DFT results

Q: What does HSE06 give for BaSr3Cu2As2O2 (Pm)?
A: The formation energy per atom is -1.52 eV per atom.